Simulation summary

* Cl in #64: PET-OMAD-S+D3(BJ) (machine-learned potential) (remark: doubtful: it relaxed to a cell whose proportions differ from the given one's by over 8%) energy relative to the I-43m phase -134.9 meV atom⁻¹